PBEsol gives Mg$_3$Se$_2$Te [Immm] a formation enthalpy of -1.09 eV atom⁻¹.
SevenNet-l3i5 (machine-learned potential) gives Cs$_3$FS [Pm$\bar{3}$m] a formation enthalpy of -1.55 eV atom⁻¹.
PBEsol gives BrCu$_3$I$_2$ [Imm2] a formation enthalpy of -0.30 eV atom⁻¹.
HSE06 predicts that In$_6$PSb$_5$ [Pmmm] (remark: doubtful: it includes the strain energy of another functional's geometry) has a formation enthalpy of 0.16 eV atom⁻¹.
WC predicts that K2TiN2 [P-3m1] (remark: doubtful: it includes the strain energy of another functional's geometry) has a formation enthalpy of -0.50 eV atom⁻¹.
r2SCAN predicts that FeNiPd [C2/m] has a formation enthalpy of -0.09 eV atom⁻¹.
r2SCAN gives Rb3VTe4 [I-43m] a formation enthalpy of -0.90 eV atom⁻¹.
PET-MAD-S 1.6 (machine-learned potential) predicts that F$_8$NbTl [Amm2] has a formation enthalpy of -2.77 eV atom⁻¹.
PBEsol predicts that SrSn2Te3 [P-3m1] has a formation enthalpy of -0.72 eV atom⁻¹.
r²SCAN+D3(BJ) predicts that n-decane (C$_{10}$H$_{22}$) has a formation enthalpy of -0.22 eV atom⁻¹.
rev-vdW-DF2 predicts that MoPt$_2$S$_6$ [C2/m] has a formation enthalpy of -0.46 eV atom⁻¹.
BEEF-vdW gives Cu5Zn4Al [P4/mmm] (remark: doubtful: it includes the strain energy of another functional's geometry) a formation enthalpy of -0.08 eV atom⁻¹.
LDA gives Co4PtFe [Pmm2] a formation enthalpy of 0.00 eV atom⁻¹.
r2SCAN gives Sb$_2$Y [P4/nmm] a formation enthalpy of -0.79 eV atom⁻¹.
PBEsol gives Hf$_2$O$_6$SnSr [R3] a formation enthalpy of -3.01 eV atom⁻¹.
r2SCAN predicts that InSe [I4/mmm] has a formation enthalpy of -0.60 eV atom⁻¹. Experiment gives InSe (phase not stated) a formation enthalpy of -120 kJ/mol.
PBEsol gives O$_2$Pu [I4$_1$/amd] a formation enthalpy of -3.21 eV atom⁻¹. Experiment gives O2Pu (Fm-3m) a formation enthalpy of -1058.4 kJ/mol (298 K).
WC gives Na$_2$PbSe$_4$Si [I$\bar{4}$2m] a formation enthalpy of -0.78 eV atom⁻¹.
HSE06 predicts that C6H8Cl2N2Ni [P2/c] (remark: doubtful: it includes the strain energy of another functional's geometry) has a formation enthalpy of -0.29 eV atom⁻¹.
rev-vdW-DF2 predicts that Zr3PtS4Te4 [P2/m] has a formation enthalpy of -0.93 eV atom⁻¹.
SCAN+rVV10 gives CuIrTi$_6$ [I4/mmm] (remark: doubtful: it includes the strain energy of another functional's geometry) a formation enthalpy of -0.37 eV atom⁻¹.
PBEsol predicts that Co$_6$CrY [P4/mmm] (remark: doubtful) has a formation enthalpy of 0.08 eV atom⁻¹.
LDA predicts that Lu3PtAu2 [P4/mmm] has a formation enthalpy of -1.01 eV atom⁻¹.
MACE-MPA-0+D3(BJ) (machine-learned potential) gives Be2Br3I [Cm] a formation enthalpy of -1.15 eV atom⁻¹.
r²SCAN+D3(BJ) gives Ag$_2$Br$_6$Te [R$\bar{3}$] (R$\bar{3}$ ordered phase, 33% dissimilar pairs) a formation enthalpy of -0.39 eV atom⁻¹.
HSE06 gives MoO$_8$V$_2$ [Cmm2] (remark: doubtful: it includes the strain energy of another functional's geometry) a formation enthalpy of -2.17 eV atom⁻¹.
r2SCAN predicts that LaZrPt2Ge2 [P-3m1] has a formation enthalpy of -1.12 eV atom⁻¹.
HSE06 predicts that HfN$_4$TiZr$_2$ [C2] (remark: doubtful: it includes the strain energy of another functional's geometry) has a formation enthalpy of -1.79 eV atom⁻¹.
rev-vdW-DF2 predicts that GeSbS [C2/m] has a formation enthalpy of -0.16 eV atom⁻¹.
r²SCAN+D3(BJ)-ATM gives Br$_2$C$_6$F$_4$ [P2$_1$/c] a formation enthalpy of -0.65 eV atom⁻¹.
mBEEF gives GeSiTiZr$_3$ [P$\bar{6}$m2] (remark: doubtful: it includes the strain energy of another functional's geometry) a formation enthalpy of -0.58 eV atom⁻¹.
r2SCAN predicts that KLaHf2O6 [P4/mmm] has a formation enthalpy of -3.65 eV atom⁻¹.